Calculated properties

- bare W(110) surface, reaction Hf(NMe2)4 → C8H23HfN4* + H* (by C-H scission; Hf(NMe2)4 = tetrakis(dimethylamido)hafnium) at a full inhibitor layer of diethyl sulfide (bound by Et2S → C2H5S* + C2H5*; 2.7 per nm²), less one molecule per cell,, 1.48 nm² supercell: r²SCAN+rVV10 (remark: an unconfirmed saddle; the inhibitors move aside, over an unknown barrier) d(C–H) of the reacting pair at the TS 1.55 Å, d(H–W) of the reacting pair at the TS 1.82 Å, d(C–W) of the reacting pair at the TS 2.59 Å
- bare Ru(0001) surface, reaction Ru(EtCp)(NC4H4) → C11H12NRu* + H* (by C-H scission; Ru(EtCp)(NC4H4) = (ethylcyclopentadienyl)(pyrrolyl)ruthenium) at a full inhibitor layer of (dimethylamino)trimethylsilane (bound by SiMe3(NMe2) → SiC5H14N* + ½ H2; 1.9 per nm²), 1.57 nm² supercell: r²SCAN+rVV10 (remark: the inhibitors move aside, over an unknown barrier) d(C–H) of the reacting pair at the TS 1.43 Å, d(H–Ru) of the reacting pair at the TS 1.66 Å, d(C–Ru) of the reacting pair at the TS 2.14 Å